formula  space group  functional  enthalpy of formation [eV/atom]
TiNb$_{2}$Pt  P4$_{2}$/mmc  r²SCAN  -0.57
Mg2ScAl3O8  Cm  optPBE-vdW  -3.20
W$_{3}$NbSi$_{2}$C$_{6}$  P3m1  HSE06  0.37
Ti$_{5}$ZnAl$_{4}$  P4/mmm  rev-vdW-DF2  -0.38